## Ta4GeSi7 (P3212)
r2SCAN results
total magnetic moment per atom: 0.00 μB per atom

## K3LiSi4 (#62)
r2SCAN results
total magnetic moment per atom: 0.00 μB per atom

## TiTaWSb (#47)
r2SCAN results
total magnetic moment per atom: 0.00 μB per atom

## Cu2AgSnP7 (#11)
HSE06 results
total magnetic moment per atom: 0.00 μB per atom